IrBa (P63/mmc), point defect V_Ir^0 (site 1 of 2), 32-atom supercell
functional: BLYP
density of states within about 0.4 eV of the Fermi level: 1.072 states/eV per atom